Calculated properties

compound & space group & theory & result & expt. \\
\hline
B2O3 & Cc & DFT (r2SCAN) & mass density 3.15 g/cm³; energy relative to competing phases 36 meV per atom; cohesive energy 6.69 eV atom⁻¹ & B2O3 (amorphous): density 1.8 g/cm³ (ambient conditions); B2O3 (phase not stated): cohesive energy 6.467 eV per atom (heats of formation) \\
manganese copper zinc phosphide (MnCuZnP2) & Pnma & r²SCAN+rVV10 & mass density 5.28 g/cm³; energy relative to competing phases 99 meV per atom; cohesive energy 3.53 eV atom⁻¹; D(EF) 0.31 per eV per atom & - \\